{"compound": "Ag4SSe", "space_group": "P4mm", "system": "Zn-for-Ag substitution (Zn_Ag), 1 in every 16 substituted", "method": "PBEsol", "substitution energy [eV]": 0.4}
{"compound": "cubic zirconium vanadate", "space_group": "Pa-3", "system": "Ti-for-Zr substitution (Ti_Zr), 1 in every 4 substituted", "method": "PBEsol", "substitution energy [eV]": 1.3}
{"compound": "MoTaN", "space_group": "P4/nmm", "system": "Sc-for-Ta substitution (Sc_Ta), 1 in every 8 substituted", "method": "PBEsol", "substitution energy [eV]": -1.6}
{"compound": "germanium nitride (Ge3N4)", "space_group": "P31c", "system": "B-for-Ge substitution (B_Ge) (site 2 of 2), 1 in every 12 substituted", "method": "PBEsol", "substitution energy [eV]": 0.5}
{"compound": "Ti5Te4", "space_group": "I4/m", "system": "Cu-for-Ti substitution (Cu_Ti) (12-fold site), 1 in every 15 substituted", "method": "SOGGA", "remark": "doubtful: it includes the strain energy of another functional's geometry", "substitution energy [eV]": 1.2}
{"compound": "Li2CdSiO4", "space_group": "Pmn21", "system": "Bi substituting for Si, 1 in 4", "method": "HSE06", "remark": "doubtful: it includes the strain energy of another functional's geometry", "substitution energy [eV]": 8.3}
{"compound": "WNb2TaS8", "space_group": "P-6m2", "system": "Se-for-S substitution (Se_S) (site 3 of 4), 1 in every 32 substituted", "method": "rVV10", "substitution energy [eV]": 0.6}
{"compound": "Au3Cu", "space_group": "Pm-3m", "system": "Be substituting for Au, 1 in 24", "method": "PBEsol", "substitution energy [eV]": 0.2}
{"compound": "SnAu4Mg3", "space_group": "Im-3m", "system": "Ga-for-Sn substitution (Ga_Sn), 1 in every 4 substituted", "method": "vdW-DF", "remark": "doubtful: it includes the strain energy of another functional's geometry", "substitution energy [eV]": -0.5}
{"compound": "BaHOI", "space_group": "Pnma", "system": "Y substituting for Ba, 1 in 8", "method": "SOGGA", "remark": "doubtful: it includes the strain energy of another functional's geometry", "substitution energy [eV]": 1.7}
{"compound": "SbTe", "space_group": "P-3m1", "system": "As-for-Sb substitution (As_Sb) (site 1 of 3), 1 in every 24 substituted", "method": "r²SCAN+rVV10", "substitution energy [eV]": 0.4}
{"compound": "ZnLaSi", "space_group": "P-6m2", "system": "Li-for-Zn substitution (Li_Zn), 1 in every 8 substituted", "method": "r2SCAN", "substitution energy [eV]": 0.7}
{"compound": "FeMnCaSi2", "space_group": "I-4m2", "system": "Pt-for-Fe substitution (Pt_Fe), 1 in every 5 substituted", "method": "PBEsol", "substitution energy [eV]": -1.5}
{"compound": "Cd2Hg2SeTe3", "space_group": "P-4m2", "system": "Zn substituting for Hg, 1 in 8", "method": "PBEsol", "substitution energy [eV]": -0.5}
{"compound": "PtHf2S6", "space_group": "P-3m1", "system": "I-for-S substitution (I_S) (site 3 of 3), 1 in every 24 substituted", "method": "PBEsol", "remark": "doubtful: it includes the strain energy of another functional's geometry", "substitution energy [eV]": 0.9}
{"compound": "AlCoIrTi", "space_group": "F-43m", "system": "Cu-for-Ir substitution (Cu_Ir), 1 in every 8 substituted", "method": "BEEF-vdW", "remark": "doubtful: it includes the strain energy of another functional's geometry", "substitution energy [eV]": 1.8}
{"compound": "Pd3NaGe2", "space_group": "Imma", "system": "Cd-for-Pd substitution (Cd_Pd) (site 2 of 2), 1 in every 18 substituted", "method": "PBEsol", "substitution energy [eV]": 1.6}
{"compound": "Cd4BeTe5", "space_group": "Cm", "system": "Sb-for-Te substitution (Sb_Te) (next to 1 Be), 1 in every 15 substituted", "method": "PBEsol", "substitution energy [eV]": 1.5}
{"compound": "AlGa2In3N6", "space_group": "P2", "system": "P-for-N substitution (P_N) (next to 2 Ga and 2 In), 1 in every 12 substituted", "method": "SevenNet-l3i5 (machine-learned potential)", "substitution energy [eV]": 1.4}
{"compound": "tetragonal CuSrO2", "system": "Rh-for-Sr substitution (Rh_Sr), 1 in every 8 substituted", "method": "r2SCAN", "substitution energy [eV]": 6.4}
{"compound": "Al8Hf3Sc", "space_group": "P3m1", "system": "Si-for-Al substitution (Si_Al) (site 3 of 4), 1 in every 24 substituted", "method": "HSE06", "substitution energy [eV]": 0.1}
{"compound": "silver (Ag)", "space_group": "Fm-3m", "system": "substitutional Al (Al_Ag), 1 in every 27 substituted", "method": "r²SCAN+D3(BJ)", "substitution energy [eV]": 0.0}
{"compound": "InZr2Mg", "space_group": "P4/mmm", "system": "Sn-for-In substitution (Sn_In), 1 in every 8 substituted", "method": "LDA", "remark": "doubtful: it includes the strain energy of another functional's geometry", "substitution energy [eV]": -0.4}
{"compound": "W2Nb2S5Se3", "space_group": "P1", "system": "P-for-Se substitution (P_Se) (site 1 of 3), 1 in every 6 substituted", "method": "r²SCAN-L", "remark": "doubtful: it includes the strain energy of another functional's geometry", "substitution energy [eV]": 1.3}
{"compound": "Pd3Ta2", "space_group": "I4/mmm", "system": "W-for-Ta substitution (W_Ta), 1 in every 10 substituted", "method": "HSE06", "substitution energy [eV]": 0.8}
{"compound": "AlPt3Y2Ge4", "space_group": "P-4m2", "system": "Pb-for-Ge substitution (Pb_Ge) (site 3 of 3), 1 in every 16 substituted", "method": "PET-MAD-S 1.6 (machine-learned potential)", "substitution energy [eV]": 1.3}
{"compound": "Al6Zn2Ag3", "space_group": "R-3m", "system": "Ga-for-Al substitution (Ga_Al) (next to 9 Al and 3 Zn), 1 in every 24 substituted", "method": "BEEF-vdW", "remark": "doubtful: it includes the strain energy of another functional's geometry", "substitution energy [eV]": 0.1}
{"compound": "SnPt3Ca2", "space_group": "R-3m", "system": "Au-for-Pt substitution (Au_Pt), 1 in every 12 substituted", "method": "optB88-vdW", "remark": "doubtful: it includes the strain energy of another functional's geometry", "substitution energy [eV]": 0.6}
{"compound": "1T-hafnium ditelluride", "space_group": "P-3m1", "system": "Se-for-Te substitution (Se_Te), 1 in every 18 substituted", "method": "r²SCAN+SOC", "remark": "doubtful: it includes the strain energy of another functional's geometry", "substitution energy [eV]": -0.8}
{"compound": "magnesium orthovanadate (Mg3V2O8)", "space_group": "Cmce", "system": "Nb-for-vanadium substitution (Nb_V), 1 in every 4 substituted", "method": "r2SCAN", "substitution energy [eV]": -0.8}
{"compound": "MgAu4Zn2Al", "space_group": "R-3m", "system": "Ge substituting for Al, 1 in 4", "method": "PBEsol", "substitution energy [eV]": 1.3}
{"compound": "AlZr3C2 MAX phase", "space_group": "P63/mmc", "system": "Ta-for-Zr substitution (Ta_Zr) (3-fold site), 1 in every 24 substituted", "method": "AM05", "remark": "doubtful: it includes the strain energy of another functional's geometry", "substitution energy [eV]": 0.1}